Calculated properties

Task: estimate the GGA-PBEsol result for Sc-substituted AlN in the layered hexagonal phase, kept flat, with Sc at 41.7% cation-site occupancy (epitaxial constraint: wurtzite-phase (0001), biaxial strain +2%, single quasirandom configuration, Al₂₈Sc₂₀N₄₈) (remark: the same calculation in HSE06 missed its lab check).
Answer: theoretical band gap (counting any defect levels) 1.17 eV

Task: estimate the HSE06 on r2SCAN+rVV10 geometries result for polar Pca2₁ Hf₀.₅Zr₀.₅O₂ containing Sb on 12.5% of cation sites together with compensating O-site vacancies on 3.12% of O sites (zero stress, single Hf₁₄Zr₁₄Sb₄O₆₂ SQS cell, homogeneous polarization switching with polar and spacer layers interchanged).
Answer: theoretical band gap (at the transition state) 3.34 eV

Q: What does HSE06 on r2SCAN+rVV10 geometries give for HfO₂, polar orthorhombic Pca21 structure, O sublattice 1.56% vacant with no charge compensation (no applied stress, Hf₃₂O₆₃ supercell, polarity inversion in 32 f.u. via the lowest-energy unconstrained route found)?
A: The theoretical band gap (at the transition state) is 2.70 eV.

Task: estimate the DD-PBE0 on r2SCAN+rVV10 geometries result for SrTiO₃ in its perovskite form ((001) film coherently strained to CaRuO₃, space group I4cm) (remark: not checked against measurements).
Answer: theoretical band gap 3.67 eV

Q: What does HSE06 on r2SCAN+rVV10 geometries give for Gd/Nb-codoped ZrO₂ in the antipolar Pbca phase, 12.5 cation% Gd and 12.5 cation% Nb (zero external stress, random alloy modelled by one Zr₂₄Gd₄Nb₄O₆₄ SQS) (remark: not checked against measurements; 4f levels left out)?
A: The theoretical band gap (counting any defect levels) is 4.42 eV.

Q: What does DFT-LDA give for 7-layer WS₂ with AbA BcB CaC AbA BcB CaC AbA stacking (registry given bottom first, anions in caps) (remark: not checked against measurements)?
A: The theoretical band gap is 0.73 eV.

Task: estimate the HSE06 on r2SCAN+rVV10 geometries result for wurtzite AlN containing 16.7 at.% scandium relative to total cations ((0001) film, εxx = εyy = -1%, single SQS cell (Al₄₀Sc₈N₄₈)) (remark: this method missed its lab check).
Answer: theoretical band gap (counting any defect levels) 5.35 eV

Q: What does GGA-PBEsol give for HfO₂:(V,N) in the polar Pca2₁ phase, 3.12% cation-site V and 1.56% anion-site N (zero external stress, random alloy modelled by one Hf₃₁VO₆₃N SQS) (remark: not checked against measurements)?
A: The theoretical band gap (counting any defect levels) is 2.05 eV.

Task: estimate the r²SCAN result for rock salt ZnO with Na on 25% of the cation sites and Ga on 25% of the cation sites (stress-free, one quasi-random Zn24Na12Ga12O48 cell) (remark: the same calculation in HSE06 missed its lab check).
Answer: theoretical band gap (counting any defect levels) 2.07 eV

Q: What does HSE give for tetragonal (P42/nmc) ZrO₂ co-doped with 12.5 at.% Ga and 12.5 at.% Nb (cation basis) (zero external stress, random alloy modelled by one Zr₂₄Ga₄Nb₄O₆₄ SQS) (remark: not checked against measurements; the tetragonal cell is distorted, and is tetragonal only on average)?
A: The theoretical band gap (counting any defect levels) is 4.84 eV.

Task: estimate the HSE result for cation-substituted wurtzite AlN with 25 Mg and 25 Hf atoms per 100 cation sites and all dopants in every other cation layer perpendicular to the c axis (Al₂₄Mg₁₂Hf₁₂N₄₈ cell at its equilibrium lattice parameters) (remark: this method missed its lab check).
Answer: theoretical band gap (counting any defect levels) 2.46 eV

Q: What does HSE06 on r2SCAN+rVV10 geometries give for sphalerite-structure Al₀.₈₃Sc₀.₁₇N:Y (12.5 at.% of cations) (zero external stress, random alloy modelled by one Al₃₄Sc₈Y₆N₄₈ SQS) (remark: this method missed its lab check)?
A: The theoretical band gap (counting any defect levels) is 3.95 eV.